Au2NiSn (space group P4/mmm) was studied in RPA@PBEsol (remark: doubtful: it includes the strain energy of another functional's geometry), where its ΔE_f equals -0.01 eV/atom.